Calculated properties

crystal, space group, case, method, volume per atom [Å3/atom]
MgCu₂HfTe₄, I-42m, "(001) biaxial strain, ε = -1%", PBEsol, 28.9
Cs₂PtF₆ (caesium hexafluoroplatinate(IV)), Fm-3m, -, PBEsol, 20.1
LiIBr2, P63/mmc, -, SCAN, 31.1
Ge2Se3, R-3, -, r²SCAN+rVV10, 23.1